Computed values

Q: What does LAK on r²SCAN geometries give for an O atom (bonded to 3 In and 1 Zn; 2.90 Å from the defect) at interstitial H (charge +1; as a hydroxyl; nearest metals Zn at 2.5 Å, Zn at 2.5 Å, Zn at 2.5 Å, In at 2.7 Å and In at 2.8 Å) in amorphous indium zinc oxide with an atomic In:Zn ratio of 1:1 (remark: such values missed their lab check; a learned potential made the glass; includes a lasting rearrangement of the glass)?
A: The quadrupole coupling C_Q of ¹⁷O is -2.82 MHz.

Q: What does DFT-r2SCAN give for an O atom (bonded to 2 Ga and 1 Zn; to 2 Ga and 2 Zn without the defect; 3.95 Å from the defect) at interstitial H (charge +1; as a hydroxyl; nearest metals Zn at 2.4 Å, Zn at 2.4 Å, Zn at 2.4 Å, Zn at 2.7 Å and Ga at 2.7 Å) in amorphous gallium zinc oxide with an atomic Ga:Zn ratio of 1:1 (remark: such values missed their lab check; a learned potential made the glass)?
A: The quadrupole coupling C_Q of ¹⁷O is 5.33 MHz and the field-gradient asymmetry η is 0.47.

Q: What does DFT-r2SCAN give for an O atom (bonded to 3 Ga; 3.13 Å from the defect) at an O vacancy with two H 4.2 and 7.2 Å away (charge +2; as one H on metal and a hydroxyl; the missing O was bonded to 3 Ga; the metals nearest to the vacant site are Ga at 1.9 Å, Ga at 2.2 Å, Ga at 2.3 Å, Ga at 3.0 Å and Ga at 3.0 Å) in amorphous indium gallium oxide with an atomic In:Ga ratio of 1:5 (remark: such values missed their lab check; a learned potential made the glass)?
A: The quadrupole coupling C_Q of ¹⁷O is 5.23 MHz and the field-gradient asymmetry η is 0.77.

Q: What does LAK on r²SCAN geometries give for an O atom (of a hydroxyl; neighbours Zn at 1.96 Å (which has 4 O), In at 2.03 Å (4 O); H at 0.993 Å; 0.99 Å from the defect) at interstitial H (charge +1; as a hydroxyl; nearest metals Zn at 2.5 Å, Ga at 2.7 Å, In at 2.8 Å, Zn at 3.0 Å and Zn at 3.1 Å) in amorphous indium gallium zinc oxide with an atomic ratio of In:Ga:Zn = 1:3:6 (remark: such values missed their lab check; a learned potential made the glass)?
A: The quadrupole coupling C_Q of ¹⁷O is 6.58 MHz and the field-gradient asymmetry η is 0.79.

Q: What does r²SCAN with semicore states give for an O atom (bonded to 2 In and 1 Ga at 1.86 to 2.12 Å) in amorphous indium gallium zinc oxide with an atomic ratio of In:Ga:Zn = 4:1:1 (quenched, defect-free, sample ID 7) (remark: such values missed their lab check; a learned potential made the glass)?
A: The quadrupole coupling C_Q of ¹⁷O is 4.09 MHz.

Q: What does LAK on r²SCAN geometries give for an O atom (bonded to 1 In and 2 Ga at 1.83 to 2.13 Å) in amorphous In-Ga-Zn oxide (In:Ga:Zn = 3:2:1) (defect-free, quenched sample 3) (remark: such values missed their lab check; a learned potential made the glass)?
A: The quadrupole coupling C_Q of ¹⁷O is 5.74 MHz.

Q: What does LAK on r²SCAN geometries give for an O atom (bonded to 1 In, 1 Ga and 1 Zn at 1.79 to 2.13 Å) in amorphous indium gallium zinc oxide with an atomic ratio of In:Ga:Zn = 2:1:3 (quenched, defect-free, sample ID 3) (remark: such values missed their lab check; a learned potential made the glass)?
A: The quadrupole coupling C_Q of ¹⁷O is 4.34 MHz.

Q: What does LAK on r²SCAN geometries give for an O atom (bonded to 2 In and 2 Zn at 2.04 to 2.13 Å) in amorphous indium zinc oxide with an atomic In:Zn ratio of 1:2 (quenched, defect-free, sample ID 6) (remark: such values missed their lab check; a learned potential made the glass; the sign means little, as η is near 1)?
A: The quadrupole coupling C_Q of ¹⁷O is -1.82 MHz.

Q: What does LAK on r²SCAN geometries give for an O atom (bonded to 3 Ga at 1.84 to 1.95 Å) in amorphous gallium zinc oxide with an atomic Ga:Zn ratio of 1:2 (quenched, defect-free, sample ID 6) (remark: such values missed their lab check; a learned potential made the glass)?
A: The quadrupole coupling C_Q of ¹⁷O is 5.49 MHz.

Task: estimate the LAK on r²SCAN geometries result for an O atom (bonded to 4 In; 3.38 Å from the defect) at interstitial H (charge +1; as a hydroxyl; nearest metals Ga at 2.5 Å, In at 2.5 Å, In at 2.6 Å, In at 2.6 Å and In at 3.1 Å) in amorphous indium gallium oxide with an atomic In:Ga ratio of 3:1 (remark: such values missed their lab check; a learned potential made the glass).
Answer: quadrupole coupling C_Q of ¹⁷O 2.35 MHz

Task: estimate the DFT-r2SCAN result for an O atom (bonded to 1 In and 2 Ga; 2.98 Å from the defect) at an O vacancy (charge 0; the missing O was bonded to 1 In, 2 Ga and 1 Zn; nearest metals In at 1.6 Å, Ga at 1.7 Å, Ga at 2.3 Å, Zn at 2.8 Å and Ga at 3.4 Å) in amorphous indium gallium zinc oxide with an atomic ratio of In:Ga:Zn = 2:3:1 (remark: such values missed their lab check; a learned potential made the glass).
Answer: quadrupole coupling C_Q of ¹⁷O 5.78 MHz and field-gradient asymmetry η 0.37

Task: estimate the DFT-r2SCAN result for an O atom (neighbours Zn at 1.90 Å (which has 4 O), Zn at 1.92 Å (4 O), Zn at 2.02 Å (5 O), Zn at 2.16 Å (5 O); 3.2 Å from the defect) at interstitial H (charge -1; as H on metal; nearest metals Zn at 1.7 Å, Ga at 1.7 Å, Ga at 3.2 Å, Ga at 3.3 Å and Ga at 3.4 Å) in amorphous gallium zinc oxide with an atomic Ga:Zn ratio of 2:1 (remark: such values missed their lab check; a learned potential made the glass; usually not the lowest form at this charge; includes a lasting rearrangement of the glass).
Answer: quadrupole coupling C_Q of ¹⁷O 2.43 MHz and field-gradient asymmetry η 0.19

Task: estimate the r²SCAN with semicore states result for an O atom (bonded to 3 Ga at 1.84 to 2.00 Å) (the 2nd highest in coupling of 3 such) in amorphous Ga2O3 (defect-free, quenched sample 6) (remark: such values missed their lab check; a learned potential made the glass).
Answer: quadrupole coupling C_Q of ¹⁷O 5.90 MHz

Q: What does LAK on r²SCAN geometries give for an O atom (bonded to 1 In and 3 Ga; to 1 In and 2 Ga without the defect; 3.77 Å from the defect) at interstitial H (charge -1; as a hydroxyl; nearest metals Ga at 2.3 Å, In at 2.5 Å, In at 2.5 Å, In at 2.8 Å and Ga at 3.1 Å) in amorphous indium gallium oxide with an atomic In:Ga ratio of 1:2 (remark: such values missed their lab check; a learned potential made the glass; metals trap two of the electrons, and in HSE06 such forms are almost never as stable as charge +1; includes a lasting rearrangement of the glass)?
A: The quadrupole coupling C_Q of ¹⁷O is -1.93 MHz.

Q: What does HSE06 on r²SCAN geometries give for an O atom (bonded to 2 In, 1 Ga and 1 Zn; 3.71 Å from the defect) at interstitial H (charge -1; as a hydroxyl; nearest metals Zn at 2.4 Å, Zn at 2.7 Å, In at 2.7 Å, In at 2.9 Å and In at 2.9 Å) in amorphous indium gallium zinc oxide with an atomic ratio of In:Ga:Zn = 3:1:1 (remark: such values missed their lab check; a learned potential made the glass; metals trap two of the electrons, and in HSE06 such forms are almost never as stable as charge +1; includes a lasting rearrangement of the glass)?
A: The quadrupole coupling C_Q of ¹⁷O is 2.71 MHz.

Task: estimate the LAK on r²SCAN geometries result for an O atom (bonded to 1 In and 2 Ga at 1.85 to 2.06 Å) in amorphous In-Ga-Zn oxide (In:Ga:Zn = 1:2:1) (defect-free, quenched sample 6) (remark: such values missed their lab check; a learned potential made the glass).
Answer: quadrupole coupling C_Q of ¹⁷O 5.41 MHz

Q: What does LAK on r²SCAN geometries give for an O atom (bonded to 3 Ga; 3.02 Å from the defect) at an O vacancy (charge +2; the missing O was bonded to 1 In, 1 Ga and 2 Zn; nearest metals Ga at 1.9 Å, Zn at 2.3 Å, Zn at 2.3 Å, In at 2.8 Å and Zn at 3.4 Å) in amorphous In-Ga-Zn oxide (In:Ga:Zn = 1:3:2) (remark: such values missed their lab check; a learned potential made the glass)?
A: The quadrupole coupling C_Q of ¹⁷O is 5.81 MHz.

Q: What does HSE06 on r²SCAN geometries give for an O atom (bonded to 1 In, 2 Ga and 1 Zn; 2.57 Å from the defect) at an O vacancy (charge 0; the missing O was bonded to 1 In, 2 Ga and 1 Zn; nearest metals Ga at 1.5 Å, Zn at 1.7 Å, Ga at 2.3 Å, In at 2.3 Å and Ga at 3.5 Å) in amorphous indium gallium zinc oxide with an atomic ratio of In:Ga:Zn = 1:4:1 (remark: such values missed their lab check; a learned potential made the glass)?
A: The quadrupole coupling C_Q of ¹⁷O is -3.15 MHz.

Task: estimate the HSE06 on r²SCAN geometries result for an O atom (bonded to 3 In and 1 Ga; 3.12 Å from the defect) at interstitial H (charge +1; as a hydroxyl; nearest metals Ga at 2.4 Å, Ga at 2.5 Å, In at 2.6 Å, In at 2.6 Å and In at 2.7 Å) in amorphous indium gallium oxide with an atomic In:Ga ratio of 1:1 (remark: such values missed their lab check; a learned potential made the glass).
Answer: quadrupole coupling C_Q of ¹⁷O -3.37 MHz

Q: What does DFT-r2SCAN give for an O atom (bonded to 1 In and 3 Zn; 3.48 Å from the defect) at an O vacancy (charge +2; the missing O was bonded to 1 In, 1 Ga and 2 Zn; nearest metals Zn at 1.9 Å, Zn at 2.2 Å, Ga at 2.4 Å, In at 2.6 Å and Zn at 3.1 Å) in amorphous indium gallium zinc oxide with an atomic ratio of In:Ga:Zn = 5:1:6 (remark: such values missed their lab check; a learned potential made the glass)?
A: The quadrupole coupling C_Q of ¹⁷O is 1.31 MHz and the field-gradient asymmetry η is 0.62.

Q: What does LAK on r²SCAN geometries give for an O atom (bonded to 3 In and 1 Ga at 1.85 to 2.40 Å) in amorphous indium gallium oxide with an atomic In:Ga ratio of 2:1 (quenched, defect-free, sample ID 6) (remark: such values missed their lab check; a learned potential made the glass)?
A: The quadrupole coupling C_Q of ¹⁷O is 2.09 MHz.

Task: estimate the DFT-r2SCAN result for an O atom (bonded to 4 In; to 3 In without the defect; 2.67 Å from the defect) at interstitial H (charge -1; as H on metal; nearest metals In at 1.8 Å, In at 2.1 Å, In at 2.8 Å, Ga at 3.1 Å and In at 3.2 Å) in amorphous indium gallium zinc oxide with an atomic ratio of In:Ga:Zn = 2:1:1 (remark: such values missed their lab check; a learned potential made the glass; usually not the lowest form at this charge).
Answer: quadrupole coupling C_Q of ¹⁷O 1.19 MHz and field-gradient asymmetry η 0.86

Q: What does HSE06 on r²SCAN geometries give for an O atom (neighbours Zn at 2.16 Å (which has 5 O), In at 2.27 Å (6 O), In at 2.28 Å (5 O), In at 2.28 Å (5 O), In at 2.34 Å (5 O); 2.38 Å from the defect) at an O vacancy holding one H (charge +1; as H on metal; the missing O was bonded to 3 In; nearest metals In at 2.0 Å, In at 2.3 Å, In at 2.4 Å, In at 3.1 Å and In at 3.2 Å) in amorphous indium zinc oxide with an atomic In:Zn ratio of 2:1 (remark: such values missed their lab check; a learned potential made the glass; the structure isn't a minimum in HSE06; the sign means little, as η is near 1)?
A: The quadrupole coupling C_Q of ¹⁷O is -1.86 MHz and the field-gradient asymmetry η is 0.98.

Q: What does HSE06 on r²SCAN geometries give for an O atom (bonded to 1 Ga and 2 Zn; 1.83 Å from the defect) at interstitial H (charge +1; as a hydroxyl; nearest metals Zn at 2.4 Å, Ga at 2.5 Å, Zn at 2.6 Å, Ga at 2.6 Å and Zn at 2.8 Å) in amorphous gallium zinc oxide with an atomic Ga:Zn ratio of 1:5 (remark: such values missed their lab check; a learned potential made the glass)?
A: The quadrupole coupling C_Q of ¹⁷O is 3.68 MHz.

Q: What does HSE06 on r²SCAN geometries give for an O atom (bonded to 1 Ga and 2 Zn; 2.97 Å from the defect) at an O vacancy (charge +2; the missing O was bonded to 1 Ga and 2 Zn; nearest metals Zn at 2.4 Å, Zn at 2.5 Å, Ga at 3.0 Å, Zn at 3.1 Å and Ga at 3.3 Å) in amorphous indium gallium zinc oxide with an atomic ratio of In:Ga:Zn = 1:1:2 (remark: such values missed their lab check; a learned potential made the glass)?
A: The quadrupole coupling C_Q of ¹⁷O is 4.76 MHz.

Task: estimate the LAK on r²SCAN geometries result for an O atom (bonded to 2 In, 1 Ga and 1 Zn; 2.76 Å from the defect) at an O vacancy holding two H (charge 0; as two H on metals; the missing O was bonded to 2 In and 1 Zn; nearest metals Zn at 2.0 Å, In at 2.1 Å, Zn at 2.9 Å, In at 3.1 Å and Zn at 3.4 Å) in amorphous In-Ga-Zn oxide (In:Ga:Zn = 2:1:2) (remark: such values missed their lab check; a learned potential made the glass; includes a lasting rearrangement of the glass).
Answer: quadrupole coupling C_Q of ¹⁷O -2.24 MHz

Task: estimate the HSE06 on r²SCAN geometries result for an O atom (bonded to 3 In and 1 Ga; 2.95 Å from the defect) at an O vacancy with one H 2.5 Å away (charge -1; as H on metal; the missing O was bonded to 3 In and 1 Ga; the metals nearest to the vacant site are Ga at 1.6 Å, In at 2.1 Å, In at 2.2 Å, In at 2.4 Å and In at 3.6 Å) in amorphous indium gallium zinc oxide with an atomic ratio of In:Ga:Zn = 10:1:1 (remark: such values missed their lab check; a learned potential made the glass; the structure isn't a minimum in HSE06; metals trap two of the electrons, and in HSE06 such forms are almost never as stable as charge +1).
Answer: quadrupole coupling C_Q of ¹⁷O -2.13 MHz

Task: estimate the LAK on r²SCAN geometries result for an O atom (bonded to 2 In and 2 Zn; 3.79 Å from the defect) at an O vacancy holding one H (charge +1; as H on metal; the missing O was bonded to 1 In and 3 Zn; nearest metals Zn at 2.0 Å, Zn at 2.2 Å, In at 2.6 Å, Zn at 2.7 Å and Zn at 3.2 Å) in amorphous indium zinc oxide with an atomic In:Zn ratio of 1:5 (remark: such values missed their lab check; a learned potential made the glass).
Answer: quadrupole coupling C_Q of ¹⁷O -1.77 MHz

Q: What does DFT-r2SCAN give for an O atom (bonded to 2 In and 1 Ga; to 3 In and 1 Ga without the defect; 1.65 Å from the defect) at interstitial H (charge -1; as a hydroxyl; nearest metals Ga at 2.4 Å, Zn at 2.4 Å, In at 2.5 Å, In at 2.8 Å and Ga at 3.3 Å) in InGaZnO₄ quenched into the amorphous state at 3 K ps⁻¹ (remark: such values missed their lab check; a learned potential made the glass; it may ionize in a larger cell; metals trap two of the electrons, and in HSE06 such forms are almost never as stable as charge +1; includes a lasting rearrangement of the glass)?
A: The quadrupole coupling C_Q of ¹⁷O is 4.62 MHz and the field-gradient asymmetry η is 0.12.